r2SCAN ΔSCF predicts that Sn replacing Si neighboring K in an interstitial position in quartz (O$_2$Si) (P3$_2$21, trigonal) (charge +1, atom: K with 8 O at 2.43 to 2.97 Å and 4 Si at 2.96 to 3.10 Å, part of the defect) (remark: such values missed their lab check, which had only other elements) has a K 2p core-level binding energy shift relative to interstitial K in charge state +1 of -0.15 eV, an initial-state term of ΔE$_B$(K 2p) (reference: interstitial K, defect charge +1) of -0.11 eV and a final-state screening term in ΔE$_B$(K 2p) relative to K_i(q = +1) of -0.04 eV.
HSE06 gives F on O's site in amorphous In-Ga-Zn oxide (In:Ga:Zn = 3:1:1) (mean over 3 sites with 3 In around the defect's anion) (remark: a learned potential made the glass; not checked against measurements; a lower hop is often missed; one hop doesn't show how mobile it is) a lowest F hopping barrier, q = +1 of 1.81 eV.
r2SCAN+rVV10 gives a slab of hexagonal wurtzite AlN(0001) in contact on both sides with the (0001) surface of short-circuited ruthenium electrodes (8 cation planes thick, hcp Ru strained to fit the film, abrupt single-domain model, with 2/3 N added for each outermost cation at its top interface, polarized away from the top interface) (remark: the same calculation in HSE06 missed its lab check) an electron barrier Φ$_e$ at the interface with negative bound polarization charge of 1.83 eV, an electron injection barrier at the electrode to which the polarization points of 3.14 eV, a hole injection barrier at the electrode from which the polarization points away of 3.13 eV and a hole SBH at the interface on the head side of the polarization vector of 1.82 eV.
optB88-vdW//rev-vdW-DF2 gives CH3 adsorbed on Ru(10-15) precovered with 8.9 O per nm² (1.35 nm² cell) (remark: the same calculation in rev-vdW-DF2 missed its lab check on clean surfaces; the layer rearranges into a higher form than its reference, and a lower one may exist; the search may have missed a lower arrangement of the layer) an adsorbate binding energy (negative = attractive) of -1.97 eV and a coverage-induced change in adsorption energy from the clean surface (positive if weaker) of 0.58 eV.
transition-state theory on RPBE with r2SCAN+rVV10's prefactor predicts that a single In adatom on Al(100) (remark: the same calculation in r2SCAN+rVV10 missed its lab check on barriers) has a Γ$_{hop}$ per path in the easiest direction at 25 °C of 2.1e+08 s⁻¹, a Γ$_{hop}$ per path in the easiest direction at 100 °C of 1.3e+09 s⁻¹, a Γ$_{hop}$ per path in the easiest direction at 250 °C of 1e+10 s⁻¹ and a Γ$_{hop}$ per path in the easiest direction at 400 °C of 3.3e+10 s⁻¹.
r2SCAN+rVV10 gives the reaction Si-Si + HBr → Si-Br + H-Si of one molecule with one Si-Si bond in amorphous hydrogenated silicon with 10 at.% hydrogen content (simulated as H$_{12}$Si$_{108}$) (at one 2.31 Å bond picked as typical, with the attacked Si bonded to 4 Si, and the leaving Si to 4 Si at angles of 100°, 103° and 109° to the bond, in the product) (remark: a learned potential made the glass; other bonds change too; the molecule splits at another bond first; the attacked bond doesn't fully break) a distance d between the Si at the site of attack and the leaving Si of 2.29 angstrom, an internuclear distance r between the attacked silicon and the bromine of the attacking molecule of 2.81 angstrom, an interatomic distance between the reacting molecule's Br and the migrating H of 3.27 angstrom and a d(Si_leaving–H_transferred) of 1.64 angstrom.
HSE06+D3(BJ) gives interstitially incorporated O close to where an amorphous HfO$_2$ film meets a single layer of MoS$_2$ (0.1 Å into the monolayer MoS2 from interface 2, bonded to 3 Hf at charge +2, bonded to 3 Hf at charge -2, Fermi level at the VBM of monolayer MoS2, against O2 molecules) (remark: one site in one model; includes a wider rearrangement of the stack; the defect moves or rebonds away from this site; not checked against measurements) a defect formation energy in charge state +1 of -0.86 eV and a defect formation energy in charge state 0 of -0.76 eV.
HSE06 gives Pca2₁ HfO$_2$ with 6.25% Al on cation sites and 3.12% H on anion sites (fully relaxed (zero stress), one Hf$_{30}$Al$_2$O$_{62}$H$_2$ SQS realization, single ferroelectric domain, Voigt axes 1 ∥ long lattice vector and 3 ∥ P counted from fluorite) (remark: not checked against measurements) an elastic stiffness constant C$_{44}$ of 97 GPa, an elastic stiffness constant C$_{55}$ of 74 GPa and an elastic stiffness constant C$_{66}$ of 120 GPa.
HSE06 predicts that B replacing Mg neighboring Ga replacing Mg in MgO (charge +1, spin 1/2, about Cs symmetry, nucleus: O with 1 Ga at 1.96 Å and 4 Mg at 1.99 to 2.12 Å, 2.76 Å from the atom with the most spin, mean of 2 alike) (remark: this charge is never the stable one) has a p-projected spin magnetization within the atom's PAW sphere of 0.020 electrons.
ωB97X-D3(BJ) gives gaseous MoCp2Cl a dipole moment μ of 4.37 D.
transition-state theory with Eckart tunneling on PW6B95-D3(BJ)//ωB97X-D3(BJ) gives the gas-phase protolysis Ta(CH3)(NH2)2Cl2 + NH3 → Ta(NH2)3Cl2 + CH4 (remark: the same calculation in ωB97M-V missed its lab check on rates) a log₁₀[k$_∞$(100 °C)/(cm³ molec⁻¹ s⁻¹)] of -20.3, a log₁₀[k$_∞$(200 °C)/(cm³ molec⁻¹ s⁻¹)] of -19.2, a log₁₀[k$_∞$(300 °C)/(cm³ molec⁻¹ s⁻¹)] of -18.4 and a log₁₀[k$_∞$(400 °C)/(cm³ molec⁻¹ s⁻¹)] of -17.7.
r2SCAN+rVV10//rev-vdW-DF2 gives the reaction Al(CH3CH(CH2)CH3)F* → Al(CH3CH(CH2)CH3)* + F* on Al-terminated D023-ZrAl3(110) (remark: this method puts whole depositions too far uphill) a reaction energy with each species adsorbed separately of 0.24 eV.